At the r2SCAN level, RhSbS [Pmn21] shows a longest Sb–X distance (X = first-shell neighbor) of 2.565 Å.
According to r2SCAN, Sc2ZrTaN4 [P2/m] (+2.25% uniaxial strain along [001]) has a longest N–X distance (X = first-shell neighbor) of 2.306 Å and a mean strain normal to the load axis of -0.521 %.
At the r2SCAN level, Ba3FeSn2O9 [P-3m1] (at 2.5 GPa) shows a change in cell volume of -1.548 %.
At the r2SCAN+rVV10 level, C24H10F24N10Co2 [P-1] shows an average volume per atom of 11.3 Å³ per atom.